Calculated properties

Task: estimate the PBEsol result for orthorhombic Al2B3P5 (space group Imm2).
Answer: volume 14.6 Å³ per atom

Task: estimate the PBEsol result for rhombohedral Co3PtSi4 (space group R3) (constrained to the Co3NiSi4 lattice).
Answer: resistivity from phonons at 300 K (in the basal plane) 33.06 μΩ cm, resistivity from phonons at 300 K (along c) 28.74 μΩ cm, electron-phonon coupling constant λ 0.313 and electrons' mean free path at 300 K 5.621 nm

Task: estimate the HSE06 result for hexagonal ZnMoN2 (space group P63/mmc) ((10-10)-plane biaxial strain: +1.5%, cell clamped out of plane).
Answer: computed smallest direct gap 2.230 eV, energy relative to the unstrained cell 8.654 meV/atom and mean in-plane stress, positive in tension 9.224 GPa

Task: estimate the PBEsol result for tetragonal InAl3Sb4 (space group I4/mmm) (remark: without LO-TO splitting).
Answer: top optical phonon 248 cm⁻¹

Q: What does HSE06+BSE give for rhombohedral calcium cyanamide (space group R-3m)?
A: The binding energy of the lowest direct exciton is 1.400 eV, the energy of the lowest bright exciton is 4.364 eV and the refractive index at 589 nm with excitons is 1.897.

Q: What does PBEsol give for tetragonal Ti4Cr (space group I4/m) (constrained to the V4Cr lattice)?
A: The computed band gap is 0.00 eV.

Q: What does PBEsol give for tetragonal CuPS3 (space group P42/mnm) (under 8 GPa) (remark: doubtful)?
A: The mean electronic relative permittivity is 10.05 and the long-wavelength refractive index (mean over directions) is 3.170.

Q: What does r2SCAN give for rhombohedral perovskite lanthanum gallate (uniaxial strain ∥ [0001]: -3%, transverse dimensions constant)?
A: The energy relative to the unstrained cell is 12.06 meV/atom and the uniaxial stress, positive in tension is -10.86 GPa.

Task: estimate the PBEsol result for Ru2Ga3 (space group I4/mmm).
Answer: shear modulus (Hill average) 72.94 GPa, Young's modulus (Hill average) 194.2 GPa, elastic constant C11 312.4 GPa, elastic constant C12 146.4 GPa, elastic constant C13 131.6 GPa and elastic constant C33 285.3 GPa

Task: estimate the SG4 result for trigonal RbCaSbI6 (space group P312) (ε_biax = +1.5% in the (0001) plane).
Answer: energy relative to the unstrained cell 0.989 meV/atom and mean in-plane stress, positive in tension 0.219 GPa

Q: What does mBEEF give for tetragonal Cu2GaFeTe4 (space group I-4) (remark: doubtful: it includes the strain energy of another functional's geometry)?
A: The energy of formation is -0.21 eV per atom.

Task: estimate the HISS result for orthorhombic CdZnGe (space group Cmcm) (remark: doubtful: the cell's symmetry or starting geometry may have kept it from a lower structure; without LO-TO splitting).
Answer: top optical phonon 234 cm⁻¹